Simulation summary

| compound | space group | case | method | remark | electron band mass [m_0] |
|---|---|---|---|---|---|
| CaH2O2 | - | sheet | LDA+U | - | 0.71 |
| ordered Ge0.25Si0.75O2 | Fmm2 | - | vdW-DF-cx | - | 1.14 |
| Sc2GaAlS6 | Cm | - | PBEsol | - | 0.40 |
| ordered Mg0.8Zn0.2Se | I4/m | - | r2SCAN | - | 0.34 |
| TiWO5 | I4mm | - | SCAN | doubtful | 0.40 |
| Sc2GaAlSe6 | Cm | - | mBJ | - | 0.41 |
| In2GaAl3N6 | P3m1 | - | PBE | - | 0.17 |
| Ti2N2O | Cmc2_1 | - | LDA | - | 0.90 |